Simulation summary

crystal & space group & theory & m_e* (DOS) [m0] & conduction band effective density of states N_c at 300 K [cm^-3] & spacing of the two lowest CBs [eV] & hole effective mass m_h* [m0] & hole DOS effective mass [m0] & effective density of states in the valence band at 300 K [cm^-3] \\
\hline
rhombohedral K₃Tb₃ThSe₈ & #166 & r2SCAN+rVV10 & 0.68 & 1.4e+19 & 0.09 & 0.96 & 2.1 & 7.5e+19 \\